DFT results

the reactant complex of the gas-phase reaction Zr(N(CH3)2)4 + SiH(NH2)3 → ZrH(N(CH3)2)3 + Si(NH2)3(N(CH3)2), singlet; second reactant: a molecular model of a hydride on nitride; surface modeled: silicon nitride / ωB97X-D3(BJ) / Zr–N distance (bond broken in the reaction): 2.05 angstrom / Mayer bond order for the zirconium–nitrogen bond that undergoes cleavage in the reaction: 0.95 / Si–H distance (bond broken in the reaction): 1.48 angstrom / Mayer bond order for the silicon–hydrogen bond that undergoes cleavage in the reaction: 0.95 / Zr–H distance (bond formed in the reaction): 3.87 angstrom / MBO of the Zr–H bond that forms in the reaction: 0.00
gaseous Zr(NMe2)(OH), name: (dimethylamido)(hydroxo)zirconium / ωB97X-D3(BJ) (remark: a ground state's spin is unsure) / d(Zr–N): 2.007 angstrom / d(Zr–O): 1.922 angstrom / θ(N–Zr–O): 127 °
gaseous Zr(NHMe)(OMe)3⁺, doublet, cation of: trimethoxo(methylamido)zirconium / ωB97X-D3(BJ) / d(Zr–N): 2.287 angstrom / Zr–O interatomic distance (central atom to ligand): 1.893 angstrom / minimum N-Zr-O angle: 102 ° / max. bond angle N-Zr-O: 105 ° / min ∠O-Zr-O: 114 ° / θ_max(O–Zr–O): 115 °
second intermediate in the aqueous cleavage of the Zr-N bond of Zr(OH)3-NH2 (a cluster model of the oxidised surface of a nitride of Zr) by HF2⁻, 3 further explicit waters, etchant at 1 mol/L, a path on which the metal first binds the new group; at this point: with the bond whole and a new group other than water on the metal / B3LYP-D4/C-PCM / d(Zr–N) for the bond to the leaving group: 2.422 angstrom